First-principles data

According to r²SCAN on r²SCAN+rVV10 geometries, WS2 (2H polytype, P63/mmc) containing 7.7×10²⁰ Cl atoms per cm³ on 2.08% of its S lattice sites (bulk layered crystal, periodic neutral dopants, undoped r2SCAN+rVV10 lattice, site symmetry 3m, no SOC) (remark: not checked against measurements; another form is close in energy, and other methods may prefer it; the sampled k-points may miss some valleys) has a Fermi level above the conduction band edge (undoped host with as many electrons in jellium) of 0.162 eV. At the TASK on r²SCAN geometries level, InGaZnO4 (space group R3m) doped with 1.4×10²¹ cm⁻³ La on 11.1% of the Zn sites (gallium and zinc occupying different crystal layers, neutral dopant superlattice, r2SCAN cell parameters of the undoped host, SOC excluded) (remark: not checked against measurements) shows a Fermi level above the conduction band edge (undoped host with as many electrons in jellium) of 1.262 eV. At the TASK on r²SCAN geometries level, cubic ZnS (F-43m) with Br at 1.56% of the S positions and a dopant density of 4.0 × 10²⁰ /cm³ (periodically doped with neutral impurities, r2SCAN cell parameters from before doping, excluding SOC) (remark: not checked against measurements) shows a Fermi level above the conduction band edge (undoped host with as many electrons in rigid bands) of 0.638 eV and a density of states at the Fermi level (undoped host with as many electrons in rigid bands) of 1.2e+21 per eV per cm³. At the TASK on r²SCAN geometries level, ZnO (space group P63mc) with 2.08% Ce occupancy of the Zn sites (8.8×10²⁰ Ce atoms per cm³) (neutral dopants repeated periodically, r2SCAN lattice constants of the undoped host, site symmetry m (Cs), SOC neglected) (remark: not checked against measurements; another form is close in energy, and other methods may prefer it; the relaxation didn't fully converge) shows a Fermi level above the conduction band edge (undoped host with as many electrons in rigid bands) of 0.979 eV and a density of states at the Fermi level (undoped host with as many electrons in rigid bands) of 1.7e+21 per eV per cm³. At the HSE06 on r²SCAN geometries level, BP:C (F-43m, [C] = 1.3×10²¹ cm⁻³, 3.12% of the B sublattice) (periodically doped with neutral impurities, r2SCAN cell parameters from before doping, excluding SOC) (remark: not checked against measurements) shows a Fermi level above the conduction band edge (undoped host with as many electrons in jellium) of 0.312 eV. At the LAK on r²SCAN geometries level, InGaZnO4 (R3m) with Te on 11.1% of the In sites (1.4×10²¹ cm⁻³) (crystal with Ga and Zn in separate layers, periodic array of neutral dopants, at the undoped r2SCAN lattice, site symmetry m, no spin-orbit coupling) (remark: not checked against measurements; another form is close in energy, and other methods may prefer it) shows a Fermi level above the conduction band edge (undoped host with as many electrons in jellium) of 1.312 eV. According to HSE06 on r²SCAN geometries, 3C-SiC:O (F-43m, [O] = 1.5×10²¹ cm⁻³, 3.12% of C sites) (neutral dopant in a 3m configuration, repeated periodically, cell clamped at the dopant-free r2SCAN lattice, SO coupling ignored) (remark: not checked against measurements; another form is close in energy, and other methods may prefer it) has a Fermi level above the conduction band edge (undoped host with as many electrons in rigid bands) of 0.983 eV and a density of states at the Fermi level (undoped host with as many electrons in rigid bands) of 5.4e+21 per eV per cm³. According to HSE06 on r²SCAN geometries, MgZnO2 (Pmc21) with Ce replacing 6.25% of the Mg atoms, i.e. 1.3×10²¹ Ce atoms per cm³ (ordered alloy phase, periodic dopants in the neutral charge state, undoped r2SCAN lattice vectors, spin-orbit effects omitted) (remark: not checked against measurements) has a Fermi level above the conduction band edge (undoped host with as many electrons in jellium) of 1.144 eV. At the DFT (r2SCAN) level, InN:S (P63mc, [S] = 2.0×10²¹ cm⁻³, 6.25% of N sites) (periodically doped with neutral impurities, r2SCAN cell parameters from before doping, excluding SOC) (remark: not checked against measurements) shows a Fermi level above the conduction band edge (undoped host with as many electrons in rigid bands) of 2.065 eV and a density of states at the Fermi level (undoped host with as many electrons in rigid bands) of 3e+21 per eV per cm³. At the TASK on r²SCAN geometries level, Zn2SnO4 (P4122) with 12.5% of the Zn sites occupied by Ce (3.1×10²¹ cm⁻³) (neutral dopant in a periodic supercell, site coordinated by 4 O, undoped r2SCAN lattice parameters, without SOC) (remark: not checked against measurements) shows a Fermi level above the conduction band edge (undoped host with as many electrons in jellium) of 1.843 eV. At the DFT (r2SCAN) level, GaP (F-43m) with Sn replacing 3.12% of the Ga atoms (7.7×10²⁰ cm⁻³) (periodically doped with neutral impurities, r2SCAN cell parameters from before doping, excluding SOC) (remark: not checked against measurements) shows a Fermi level above the conduction band edge (undoped host with as many electrons in rigid bands) of 0.215 eV and a density of states at the Fermi level (undoped host with as many electrons in rigid bands) of 6.6e+21 per eV per cm³. At the HSE06 on r²SCAN geometries level, AlP (F-43m) with Sn replacing 3.12% of the Al atoms (7.6×10²⁰ cm⁻³) (periodically doped with neutral impurities, r2SCAN cell parameters from before doping, excluding SOC) (remark: not checked against measurements) shows a Fermi level above the conduction band edge of 0.354 eV. At the LAK on r²SCAN geometries level, InAs (F-43m) with Hf on 3.12% of the In sites (5.6×10²⁰ cm⁻³) (periodic array of neutral dopants, at the undoped r2SCAN+rVV10 lattice, no spin-orbit coupling) (remark: not checked against measurements; dopant states pin the Fermi level, so the carrier count is an estimate) shows a Fermi level above the conduction band edge (undoped host with as many electrons in rigid bands) of 0.908 eV and a density of states at the Fermi level (undoped host with as many electrons in rigid bands) of 4.7e+20 per eV per cm³. At the DFT (r2SCAN) level, ZnO:Ge (P63mc, [Ge] = 1.2×10²¹ cm⁻³, 2.78% of Zn sites) (neutral dopant in a 3m configuration, repeated periodically, cell clamped at the dopant-free r2SCAN lattice, SO coupling ignored) (remark: not checked against measurements; another form is close in energy, and other methods may prefer it; the Fermi level is uncertain) shows a Fermi level above the conduction band edge of 1.674 eV. At the LAK on r²SCAN geometries level, InSb (F-43m) with Se replacing 1.56% of the Sb atoms (2.3×10²⁰ cm⁻³) (regular array of uncharged dopant atoms, r2SCAN+rVV10-optimized cell of the undoped host, spin-orbit effects omitted) (remark: not checked against measurements; the band is ill-defined at some k-points; the Fermi level is uncertain; the sampled k-points may miss some valleys) shows a Fermi level above the conduction band edge of 0.821 eV. According to LAK on r²SCAN geometries, ZnO (space group P63mc) with 1.39% P occupancy of the Zn sites (5.9×10²⁰ P atoms per cm³) (neutral dopant in a 3m configuration, repeated periodically, cell clamped at the dopant-free r2SCAN lattice, SO coupling ignored) (remark: not checked against measurements) has a Fermi level above the conduction band edge (undoped host with as many electrons in rigid bands) of 1.437 eV and a density of states at the Fermi level (undoped host with as many electrons in rigid bands) of 2.6e+21 per eV per cm³.